Computed values

Within DFT (PBEsol), rhombohedral Sn2SSe in #166 (R-3m order with 38% unlike pairs) is found to have an energy relative to the R-3m order with 12% unlike pairs of 0.045 meV/atom.